Simulation summary

compound & symmetry & system & theory & remark & result \\
\hline
YLu2ScO6 & R3 & neutral Lu vacancy (site 1 of 2), 30-atom cell & mTASK & - & total magnetization of the cell 3 Bohr magnetons; maximum atom-resolved spin moment 0.821 Bohr magnetons \\
sodium fluorotitanate (Na2TiF6) & P-31m & neutral F vacancy (V_{F}), 27-atom supercell & r2SCAN & - & total magnetization of the cell 1 Bohr magnetons; maximum atom-resolved spin moment 0.550 Bohr magnetons \\
BaSi4O9 & P-6c2 & Rh substituting for Si (4-fold site), 1 in 8 & PBEsol & - & total magnetization of the cell 1 Bohr magnetons; maximum atom-resolved spin moment 0.434 Bohr magnetons \\
Nb2O5 & C2/m & Pt substituting for Nb, 1 in 8 & r2SCAN & doubtful: it relaxed to a cell whose proportions differ from the given one's by over 8% & total magnetization of the cell 1 Bohr magnetons; maximum atom-resolved spin moment 0.395 Bohr magnetons \\
Ge3 Si4 Sn5 & P3m1 & N substituting for Ge (N_{Ge}) (site 1 of 3), site fraction 1/9 & r2SCAN & doubtful & total magnetization of the cell 0.341 Bohr magnetons; maximum atom-resolved spin moment 0.026 Bohr magnetons \\
Ag2 S4 Si1 Zn1 & Pc & As substituting for S (As_{S}) (site 2 of 4), site fraction 1/16 & PBEsol & - & total magnetization of the cell 1 Bohr magnetons; maximum atom-resolved spin moment 0.223 Bohr magnetons \\
SrTiO3 & Imma & N substituting for O (5-fold site), 16.7% N & PBEsol & - & total magnetization of the cell 0.993 Bohr magnetons; maximum atom-resolved spin moment 0.583 Bohr magnetons \\
Hf4 S1 Se9 Ti1 & - & neutral Hf vacancy (V_{Hf}) (site 1 of 4) in a sheet, 30-atom supercell & rSCAN & doubtful: the moment doesn't fit the electron count, so bands are partly filled on this k-mesh & total magnetization of the cell 0.667 Bohr magnetons; maximum atom-resolved spin moment 0.401 Bohr magnetons \\
americium diiodide (AmI2) & P21/c & Se substituting for I (Se_{I}) (3-fold site), site fraction 1/16 & PBEsol & - & total magnetization of the cell 55 Bohr magnetons; maximum atom-resolved spin moment 6.581 Bohr magnetons \\
Be3CdZn2Te6 & P3m1 & Br substituting for Te (site 2 of 6), 1 in 24 & PBEsol & doubtful: the moment doesn't fit the electron count, so bands are partly filled on this k-mesh & total magnetization of the cell 0.557 Bohr magnetons; maximum atom-resolved spin moment 0.032 Bohr magnetons \\
zinc orthosilicate phase II & - & Pt substituting for Zn (Pt_{Zn}), site fraction 1/8 & TM & - & total magnetization of the cell 2 Bohr magnetons; maximum atom-resolved spin moment 1.361 Bohr magnetons \\
Mo1 S8 Sn2 W1 & P-6m2 & Cl substituting for S (Cl_{S}) (site 2 of 4), dopant: Cl, 12.5% & r²SCAN+rVV10 & - & total magnetization of the cell 0.933 Bohr magnetons; maximum atom-resolved spin moment 0.666 Bohr magnetons \\
Cd4 S5 Se1 Zn2 & P3m1 & neutral Cd vacancy (V_{Cd}) (site 4 of 4), 36-atom supercell & r2SCAN & doubtful: the moment doesn't fit the electron count, so bands are partly filled on this k-mesh & total magnetization of the cell 1.112 Bohr magnetons; maximum atom-resolved spin moment 0.156 Bohr magnetons \\
F5 O2 Pb2 V1 & P-1 & Al substituting for Pb (Al_{Pb}) (site 1 of 2), site fraction 1/8 & LDA+U & - & total magnetization of the cell 1 Bohr magnetons; maximum atom-resolved spin moment 0.992 Bohr magnetons \\
Ba1 O12 Sc2 Se4 & P-1 & neutral interstitial Sc (Sc_{i}), 38-atom supercell & PBEsol & - & total magnetization of the cell 1 Bohr magnetons; maximum atom-resolved spin moment 0.162 Bohr magnetons \\
B1 K2 Li1 O3 & P1 & P substituting for O (P_{O}) (site 3 of 3), site fraction 1/18 & BLYP & - & total magnetization of the cell 1.001 Bohr magnetons; maximum atom-resolved spin moment 0.326 Bohr magnetons \\
NaO & Cmce & neutral F interstitial, 32-atom cell & PBEsol & - & total magnetization of the cell 0.995 Bohr magnetons; maximum atom-resolved spin moment 0.093 Bohr magnetons \\
Nb1 O5 Ta1 & C2 & N substituting for O (N_{O}) (site 2 of 6), dopant: N, 5% & r2SCAN & - & total magnetization of the cell 0.999 Bohr magnetons \\
At1 La1 Ni1 O6 & P312 & neutral interstitial At (At_{i}), 27-atom supercell & r²SCAN+rVV10 & - & total magnetization of the cell 1 Bohr magnetons; maximum atom-resolved spin moment 0.419 Bohr magnetons \\
La2Y2Lu2O9 & P-3m1 & Zr substituting for Y, 1 in 6 & r2SCAN & - & total magnetization of the cell 1 Bohr magnetons; maximum atom-resolved spin moment 0.063 Bohr magnetons \\
F7 Na2 Ni1 V1 & Imma & neutral F vacancy (Vac_{F}) (next to 1 V), 44-atom supercell & r²SCAN+rVV10 & not the ground state & total magnetization of the cell 17 Bohr magnetons; maximum atom-resolved spin moment 2.111 Bohr magnetons \\
CsC2N2I3 & Pmmn & Si substituting for N, 1 in 8 & r2SCAN & - & total magnetization of the cell 1 Bohr magnetons; maximum atom-resolved spin moment 0.277 Bohr magnetons \\
Hf2 S6 Ti1 & - & neutral Ti vacancy (V_{Ti}) in a sheet, 36-atom supercell & PBEsol & doubtful: the moment doesn't fit the electron count, so bands are partly filled on this k-mesh & total magnetization of the cell 1.5 Bohr magnetons; maximum atom-resolved spin moment 0.181 Bohr magnetons \\
LiLa2MoO6 & P21/c & neutral Mo vacancy, 40-atom cell & PBEsol & - & total magnetization of the cell 2 Bohr magnetons \\